Simulation summary

According to BEEF-vdW, La4Mg3Ga (#166) (at 2 GPa) has a volume of 28.7 Å3/atom.